According to HSE06, an unsaturated bond on a Ga atom bonded to three As atoms, close to the interface of Al2O3 on In0.5Ga0.5As(110) (1.2 Å into the In0.5Ga0.5As from interface 1, the upper (110) face of In0.5Ga0.5As against Al2O3, total charge -1, reaction: Ga-H + H in a bond of the channel → bare Ga + H2) (remark: one path at one site in one model; the bonds that change differ from those named; not checked against measurements) has an energy of the initial state relative to the neutral dangling bond alone, H2 in the gas and an electron at the conduction edge of In0.5Ga0.5As of 0.66 eV and an energy of the transition state relative to the neutral dangling bond alone, H2 in the gas and an electron at the conduction edge of In0.5Ga0.5As of 1.57 eV.